formula, theory, E_surf [J/m^2]
(114)-oriented tetragonal MgSr2TeO6 surface, r2SCAN meta-GGA, 1.46